BaMgSbF [P4/nmm] by r²SCAN+rVV10 → mean phonon frequency (Ba) 92 cm-1, mean phonon frequency (Mg) 225 cm-1, mean phonon frequency (Sb) 105 cm-1, mean phonon frequency (F) 213 cm-1
YNiBC [P4/nmm], CB electrons by r²SCAN+SOC (remark: The undoped crystal's own electrons and holes change the coefficient by 10 μV/K or more up to 10²¹ per cm³ at 300 K, up to 10²¹ at 600 K and up to 10²¹ at 900 K, and the second set's often at heavier doping and lower temperature too. Those values hang on the overlap, and on giving electrons and holes the same relaxation time. r2SCAN can close a real gap. HSE06 gives these bands no gap) → Seebeck coefficient at 300 K (doping 1e+18 per cm³) -5 μV/K, Seebeck coefficient at 300 K (doping 1e+19 per cm³) -5 μV/K, Seebeck coefficient at 300 K (doping 1e+20 per cm³) -5 μV/K, Seebeck coefficient at 300 K (doping 1e+21 per cm³) -3 μV/K